With vdW-DF2, we obtain for the (010) surface of monoclinic Ag2HgSiSe3Te (Cm) (d_slab = 4.2 Å) a conduction band minimum below the vacuum level of 3.96 eV.

Calculations on the (010) surface of monoclinic Rb5H3Cl2 (C2/m) (d_slab = 6.5 Å) with HSE06 hybrid DFT (remark: doubtful: the cells may differ in a second way, such as a distortion that only some of them made, so their differences needn't come from the stated change) yield a conduction band minimum below the vacuum level of 0.64 eV.